Computed values

PBEsol+DMFT run on Hf2TaS4Te2 [P3m1], Nb substituting for Ta, 1 in 4 finished: largest lasting moment of a d shell in the paramagnet = 0.476 μB, largest instantaneous moment of a d shell = 1.806 μB
PBEsol+DMFT run on triclinic CuWO₄ [#2], Nb-for-W substitution, 1 in 4 (remark: not the ground state) finished: largest lasting moment of a d shell in the paramagnet = 0.956 μB, largest instantaneous moment of a d shell = 1.018 μB
PBEsol+DMFT run on CaCuO2 [Cmcm], (001) surface, 5.7 Å film finished: largest lasting moment of a d shell in the paramagnet = 0.860 μB, largest instantaneous moment of a d shell = 0.951 μB
PBEsol+DMFT run on FeSi2 [P4/mmm], Mn substituting for Si, 1 in 16 finished: largest lasting moment of a d shell in the paramagnet = 3.185 μB, largest instantaneous moment of a d shell = 3.409 μB
PBEsol+DMFT run on CaMnF6 [C2/m], (010) surface, 11.4 Å film finished: largest lasting moment of a d shell in the paramagnet = 2.940 μB, largest instantaneous moment of a d shell = 3.098 μB
PBEsol+DMFT run on VPt4SSe9 [P3m1], neutral Pt vacancy (site 2 of 4), 45-atom cell finished: largest lasting moment of a d shell in the paramagnet = 1.952 μB, largest instantaneous moment of a d shell = 2.438 μB
PBEsol+DMFT run on infinite-layer LaNiO₂ finished: largest lasting moment of a d shell in the paramagnet = 0.754 μB, largest instantaneous moment of a d shell = 1.082 μB
PBEsol+DMFT run on Fe₅Sb₄ (1 1 0) surface [#87], 13.1 Å film finished: largest lasting moment of a d shell in the paramagnet = 1.658 μB, largest instantaneous moment of a d shell = 2.222 μB
PBEsol+DMFT run on FeAs₂O [#26] finished: largest lasting moment of a d shell in the paramagnet = 3.764 μB, largest instantaneous moment of a d shell = 3.805 μB
PBEsol+DMFT run on KCrSeTe (11-20) surface [#160], 7.9 Å film finished: largest lasting moment of a d shell in the paramagnet = 3.455 μB, largest instantaneous moment of a d shell = 3.655 μB
PBEsol+DMFT run on Mo₃VSeTe₇ [#156] finished: largest lasting moment of a d shell in the paramagnet = 0.763 μB, largest instantaneous moment of a d shell = 2.002 μB
PBEsol+DMFT run on wolframite-type NiMoO₄ [#13], Ca-for-Mo substitution, 1 in 4 (remark: not the ground state) finished: largest lasting moment of a d shell in the paramagnet = 1.029 μB, largest instantaneous moment of a d shell = 1.532 μB
PBEsol+DMFT run on Mg₂CrCo₃S₈ [#166] (remark: not the ground state) finished: largest lasting moment of a d shell in the paramagnet = 3.085 μB, largest instantaneous moment of a d shell = 3.305 μB
PBEsol+DMFT run on MoVSe3Te [P3m1], Bi substituting for V, 1 in 4 finished: largest lasting moment of a d shell in the paramagnet = 0.694 μB, largest instantaneous moment of a d shell = 1.956 μB
PBEsol+DMFT run on MnAu₅Cu [#123], neutral C interstitial defect, 28-atom cell finished: largest lasting moment of a d shell in the paramagnet = 3.979 μB, largest instantaneous moment of a d shell = 4.051 μB
PBEsol+DMFT run on Mg₁₄MnBi [#187], neutral Mn antisite on the Mg site (next to 1 Bi, 10 Mg and 1 Mn), 32-atom cell finished: largest lasting moment of a d shell in the paramagnet = 3.726 μB, largest instantaneous moment of a d shell = 3.801 μB
PBEsol+DMFT run on Ni₆SiGe [#225] finished: largest lasting moment of a d shell in the paramagnet = 0.080 μB, largest instantaneous moment of a d shell = 1.004 μB, mass enhancement of the quasiparticles = 1.518
PBEsol+DMFT run on FePt3 [P63/mmc], (10-10) surface, 9.5 Å film finished: largest lasting moment of a d shell in the paramagnet = 2.966 μB, largest instantaneous moment of a d shell = 3.100 μB
PBEsol+DMFT run on NiB [Cmcm], In substituting for Ni, 1 in 12 finished: largest lasting moment of a d shell in the paramagnet = 0.055 μB, largest instantaneous moment of a d shell = 1.059 μB
PBEsol+DMFT run on CaNiAsN (1 0 0) surface [#129], 5.5 Å film finished: largest lasting moment of a d shell in the paramagnet = 0.025 μB, largest instantaneous moment of a d shell = 0.701 μB, mass enhancement of the quasiparticles = 1.023
PBEsol+DMFT run on Hg₆Zn₁₁FeSe₁₈ [#157] finished: largest lasting moment of a d shell in the paramagnet = 3.855 μB, largest instantaneous moment of a d shell = 3.884 μB
PBEsol+DMFT run on TaNb2Co9, (0001) film, about 12 Å thick (on the ordered crystal's own axes) finished: largest lasting moment of a d shell in the paramagnet = 0.482 μB, largest instantaneous moment of a d shell = 1.764 μB, mass enhancement of the quasiparticles = 1.655
PBEsol+DMFT run on LaRhP (11-20) surface [#194], 4.1 Å film finished: largest lasting moment of a d shell in the paramagnet = 0.177 μB, largest instantaneous moment of a d shell = 1.192 μB, mass enhancement of the quasiparticles = 1.126
PBEsol+DMFT run on Ta₂W₂Se₇Te [#6], Fe-for-Ta substitution (next to 5 Se and 1 Te), 1 in 4 finished: largest lasting moment of a d shell in the paramagnet = 0.860 μB, largest instantaneous moment of a d shell = 2.014 μB
PBEsol+DMFT run on LiCrBr₄, neutral missing Cr atom in a sheet, 36-atom cell finished: largest lasting moment of a d shell in the paramagnet = 3.206 μB, largest instantaneous moment of a d shell = 3.388 μB
PBEsol+DMFT run on TaMn₂Ge (1 1 0) surface [#225], 4.2 Å film finished: largest lasting moment of a d shell in the paramagnet = 2.260 μB, largest instantaneous moment of a d shell = 2.858 μB
PBEsol+DMFT run on CuAuO2 [P63/mmc] finished: largest lasting moment of a d shell in the paramagnet = 0.676 μB, largest instantaneous moment of a d shell = 0.972 μB, mass enhancement of the quasiparticles = 2.490
PBEsol+DMFT run on sillimanite (Al₂SiO₅) [#62], Cr-for-Al substitution (6-fold site), 1 in 8 finished: largest lasting moment of a d shell in the paramagnet = 2.940 μB, largest instantaneous moment of a d shell = 3.069 μB
PBEsol+DMFT run on V₂WMoTe₈ [#156], neutral missing Mo atom, 48-atom cell finished: largest lasting moment of a d shell in the paramagnet = 0.785 μB, largest instantaneous moment of a d shell = 2.004 μB
PBEsol+DMFT run on ScRhGe [#189] finished: largest lasting moment of a d shell in the paramagnet = 0.016 μB, largest instantaneous moment of a d shell = 1.203 μB, mass enhancement of the quasiparticles = 1.054
PBEsol+DMFT run on monoclinic AlNbO4 [C2/m] finished: largest lasting moment of a d shell in the paramagnet = 0.000 μB, largest instantaneous moment of a d shell = 1.371 μB
PBEsol+DMFT run on lacunar spinel V₄GeSe₈ (0 0 1) surface [#216], 10.0 Å film finished: largest lasting moment of a d shell in the paramagnet = 1.102 μB, largest instantaneous moment of a d shell = 2.087 μB, mass enhancement of the quasiparticles = 2.333